{"compound": "LiPN2", "space_group": "I-42d", "method": "PBEsol", "Debye temperature (elastic) [K]": 906.9}